DFT results

Task: estimate the LDA result for Al10Co2Cu2Ir [No. 99] (+1% (001) biaxial strain).
Answer: density of states within about 0.4 eV of the Fermi level 0.445 states/eV per atom

Q: What does r2SCAN give for HfSi8Ti3 [No. 21]?
A: The density of states within about 0.4 eV of the Fermi level is 0.311 states/eV per atom.